| compound | symmetry | system | method | c-axis resistivity–mean free path product [10⁻¹⁶ Ω m²] |
|---|---|---|---|---|
| LaCuZnAl$_2$ | I$\bar{4}$m2 | cell parameters taken from LaAuZnAl$_2$ | GGA-PBEsol | 11.69 |